DFT results

gaseous AlMeF2, name: difluoro(methyl)aluminium by ωB97M-V//ωB97X-D3(BJ) -> proportion of Al 3p character in the extra electron's orbital in the optimised anion structure 36 %, proportion of Al 3s character in the extra electron's orbital in the optimised anion structure 30 %, proportion of F 2p character in the extra electron's orbital in the optimised anion structure 6 %, proportion of C 2p character in the extra electron's orbital in the optimised anion structure 5 %, proportion of the additional electron's orbital in the relaxed negative ion not described by the free atoms' occupied shells 17 %, rms radius of the added electron's orbital at the anion equilibrium geometry 2.2 Å